[ωB97X-D3(BJ)] gaseous Co(CO)2(NO)(CNMe)⁺, doublet, cation of: dicarbonyl(methyl isocyanide)(nitrosyl)cobalt: distance from the Co centre to the nearest ligand C atom = 1.949 Å, maximum centre-to-ligand Co–C distance = 2.010 Å, Co–N interatomic distance (central atom to ligand) = 1.814 Å, minimum C-Co-C angle = 98 degrees, ∠(C–Co–C)_max = 103 degrees, smallest C–Co–N valence angle = 100 degrees
[r²SCAN-D4//ωB97X-D3(BJ)] gaseous HO2⁺, triplet, cation of: hydroperoxyl radical (remark: the singlet is spin-contaminated, so the true gap may differ much): ΔE(triplet → singlet) excluding zero-point energy = 0.32 eV
[optB88-vdW on rev-vdW-DF2 geometries] bare Cu(111), ordered monolayer of the thiol C11H22S (R-SH → RS* + ½ H2, R = undec-10-enyl), 4.55 molecules per nm², 1 per cell (remark: not checked against measurements; without the metal adatoms that real thiolates bind): energy of reaction per attached molecule starting from the unfunctionalised substrate and the gas (negative if downhill) = -2.28 eV
[r²SCAN+rVV10] TiI4 over a complete fcc-hollow H adlayer on Ru(0001), coverage 0.99 per nm², intact: Q_Bader(adsorbate), net = 0.00 e, change in work function on adsorption (ΔΦ) = -0.04 eV
[transition-state theory on rev-vdW-DF2//r²SCAN+rVV10] a-Si3N4 with 4.3 NH2/nm² and 4.3 NH/nm², trimethoxy(phenyl)silane adsorbed, 1.16 nm² cell, gas at 10 Pa (remark: not checked against measurements; one patch of a glass that a learned potential made; the reference surface relaxed to a lower form; the slab has a lower form): log10 of the equilibrium fractional coverage by the intact molecule at 250 °C, ignoring reactions = -6.7
[RPBE//r²SCAN+rVV10] pristine hexagonal La2O3(0001), reaction LaCl3(PMe3)* + PMe3(g) → LaCl3(PMe3)2* at a top La atom (originally bonded to 6 O), 1.20 nm² cell (remark: not checked against measurements; a state may be metastable; the last uptake includes an O atom's return to its site): reaction energy of ligand uptake = 0.50 eV
[r²SCAN+rVV10] amorphous SiO2 with 4.1 OH/nm², reaction [C2H2O2]H* + RuO4 → [C2H2O2]ORuO2(OH)* at a full inhibitor layer of acetic acid (bound by AcOH + OH* → C2H3O2* + H2O; 3.4 per nm²), 1.45 nm² cell (remark: one patch of a glass that a learned potential made; the slab has a lower form): reacting H···O separation at the transition state = 1.11 Å, reacting C···O separation at the transition state = 2.36 Å, reacting C···H separation at the transition state = 1.50 Å
[ωB97M-V//ωB97X-D3(BJ)] gaseous CClI2, name: chlorodiiodomethyl radical: carbon 2p content of the orbital containing the added electron in the relaxed negative ion = 36 %, iodine 5p content of the orbital containing the added electron in the relaxed negative ion = 32 %, carbon 2s content of the orbital containing the added electron in the relaxed negative ion = 18 %, chlorine 3p content of the orbital containing the added electron in the relaxed negative ion = 11 %, RMS orbital radius of the additional electron in the relaxed negative ion = 2.1 Å